DFT results

Calculations on RbPd4S2 (Cmmm) with the learned potential PET-MAD, at its own relaxed structure and not DFT's yield a volume, as a learned potential alone relaxes it of 19.91 Å³ per atom, a formation energy, as a learned potential alone relaxes it of -0.521 eV per atom and an energy above rivals, as a learned potential alone relaxes it of 34 meV per atom.